Simulation summary

Q: What does GGA-PBE give for yttrium niobium oxide (Y3NbO7) in Cmmm (on the lattice of La3NbO7)?
A: The calculated energy gap is 2.70 eV.

Task: estimate the HSE06@PBE result for ordered In0.5Al0.5Sb in Cm (+0.75% biaxial strain in the (010) plane).
Answer: calculated energy gap 1.04 eV

Q: What does GGA-PBE give for MgZnW2O8 in P2 (+2% biaxial strain in the (001) plane, other dimensions held)?
A: The calculated energy gap is 3.04 eV.

Q: What does r²SCAN give for yttrium scandium nitride (YSc2N3) in Immm?
A: The calculated energy gap is 0.37 eV.